First-principles data

At the DFT-HSE06 level, Mo2Ru3Si3Ge2 [P2/m] shows a density of states within about 0.4 eV of the Fermi level of 0.492 states/eV per atom.
According to DFT-HSE06, the (010) orthorhombic CuFe2S3 surface [Pnma] (t_film = 4.8 Å) (remark: doubtful) has an electron affinity of 5.04 eV.
According to DFT-PBEsol, monoclinic Co3Ni2O8 [C2/m] has a volume of 9.1 Å³/atom.
According to SOGGA, rhombohedral CaScSe2 [R-3m] has a density of states within about 0.2 eV of the Fermi level of 0.476 states/eV per atom and a mean Fermi velocity of 4.758 10⁵ m/s.
According to r2SCAN+D3(BJ), triclinic Pt2Te2Se5S3 [P1] has a volume of 23.7 Å³/atom.
At the DFT-HSE06 level, Ag-site Ni (Ni_{Ag}) (site 2 of 2) in triclinic Ba2Ag2Se3 [P-1] (substituted fraction x = 1/8) shows a calculated widest gap near the Fermi level of 1.805 eV, a calculated gap between filled and empty levels of 1.805 eV, a net spin moment of the cell of 1 μB and a largest spin moment on one atom of 0.985 μB.
According to DFT-HSE06, the (010) monoclinic Y2ScIn3Se6 surface [C2/m] (t_film = 12.0 Å) has a calculated band gap of 1.31 eV.
According to EAM (force field), tetragonal MgAgCu2 [I-4m2] has a volume of 16.0 Å³/atom.
At the SCAN+rVV10 level, W-site Ir (Ir_{W}) in tetragonal tungsten(VI) oxide (WO3) [P-42_1m] (substituted fraction x = 1/8) (remark: doubtful: it includes the strain energy of another functional's geometry) shows a substitution energy of 7.81 eV.
According to HSEsol, a sheet of Mg2CoBr6 [P-31m] (2 layers) has a calculated band gap of 3.62 eV.
According to DFT-PBEsol, monoclinic Cd2HgSe2Te [Cm] has a volume of 30.2 Å³/atom.
According to DFT-PBEsol, monoclinic MnFe5Ni6 [C2/m] (remark: without LO-TO splitting) has a highest zone-center phonon frequency of 304 cm-1.
According to r2SCAN+SOC, a neutral C vacancy defect (Vac_{C}) (next to 3 Mo and 3 Zr) in monoclinic Zr2Ta2MoC5 [C2/m] (pure-element reservoirs, 30-atom supercell) (remark: doubtful: it includes the strain energy of another functional's geometry) has a formation energy of -0.02 eV.
At the DFT-HSE06 level, the (0001) hexagonal Co3PtNi3 surface [P6_3/m] (t_film = 10.2 Å) (remark: doubtful) shows a work function of 4.40 eV.
At the rVV10 level, the (001) orthorhombic Ti3Rh surface [Cmcm] (t_film = 17.5 Å) shows a work function of 4.43 eV.
At the DFT-HSE06 level, Na3CrSiCO7 [P21/m] shows a net magnetic moment of 0.23 μB/atom.
According to PET-OMat-S (machine-learned potential), a neutral S interstitial in KLaGeS4 [P21] (28-atom cell, from the pure elements) has a formation energy of 0.61 eV.
At the HISS+SOC level, the (10-10) trigonal HgBi2 surface [P-3m1] (t_film = 3.9 Å) (remark: doubtful: it includes the strain energy of another functional's geometry) shows a surface energy of 0.21 J/m2.
At the DFT-r2SCAN level, Cd substituting for In (next to 4 S) in In6Se3S5 [R3m] (1 in 12) shows a lattice constant a of 7.922 Å, a lattice constant c of 19.58 Å, a mean distance from the doped site to its 4 nearest neighbours of 2.587 Å and a change in volume per atom of -0.609 %.
At the DFT-HSE06 level, orthorhombic Hf5ZrAlAs2 [Amm2] shows a formation energy of -0.73 eV/atom.
According to DFT-r2SCAN, chalcopyrite CdGeAs2 [I-42d] has a lattice constant a of 5.981 Å and a lattice constant c of 11.29 Å. As measured, it has a = 5.942 Å (chalcopyrite, X-ray diffraction).
According to DFT-HSE06, the (11-20) hexagonal Hf4GeC2P surface [P-6m2] (t_film = 6.6 Å) has a work function of 3.36 eV.
At the DFT-PBEsol level, TiVFeCo [F-43m] (remark: without LO-TO splitting) shows a highest zone-center phonon frequency of 287 cm-1.
At the PET-OMat-S (machine-learned potential) level, orthorhombic LaRuIn4 [Pmma] shows a formation energy of -0.34 eV/atom.
According to Stillinger-Weber (force field), monoclinic Zn4STe2Se [Pm] has a shear modulus (Hill average) of 32.36 GPa, a Young's modulus (Hill average) of 85.60 GPa, a highest zone-centre vibration of the computed cell of 413.2 cm⁻¹, an energy of mixing from Zn4STe3 and Zn4SSe3 in the R3m structure of 9.219 meV/atom, a Poisson's ratio (Hill average) of 0.323 and a longitudinal speed of sound in a polycrystal of 4.856 km/s.
At the WC level, the (100) tetragonal ZrTiSi surface [P4/nmm] (t_film = 7.5 Å) shows a work function of 3.26 eV.
According to DFT-HSE06, a neutral In vacancy defect (Vac_{In}) (site 2 of 2) in monoclinic In2Al3BAs6 [Cm] (pure-element reservoirs, 36-atom supercell) (remark: doubtful: it includes the strain energy of another functional's geometry) has a formation energy of 3.46 eV.
According to DFT-PBEsol, Sc-site Hf (Hf_{Sc}) (next to 5 Sb and 1 Te) in orthorhombic Sc4Sb3Te [Cmmm] (substituted fraction x = 1/16) has a substitution energy of 1.23 eV.
At the DFT-PBEsol level, monoclinic BeZnTe2 [Cm] shows a static dielectric constant of 10.0.
At the DFT-PBEsol level, tetragonal ScHfZnIn [P4mm] shows an elastic constant C13 of 90.61 GPa, an elastic constant C33 of 107.9 GPa, an elastic constant C44 of 71.13 GPa, a Poisson's ratio (Hill average) of 0.323, a longitudinal speed of sound in a polycrystal of 4.121 km/s and a transverse speed of sound in a polycrystal of 2.106 km/s.
According to HISS, the (110) surface of Cu2GeS3 [Cmc21] (11.1 Å film) (remark: doubtful: it includes the strain energy of another functional's geometry) has a surface energy of 0.42 J/m2.
At the DFT-HSE06 level, a neutral Cd vacancy in Fr2CdSe2 [Ibam] (30-atom cell) shows a calculated widest gap near the Fermi level of 1.838 eV, a calculated gap between filled and empty levels of 0.423 eV, a net spin moment of the cell of 2 μB and a largest spin moment on one atom of 0.368 μB.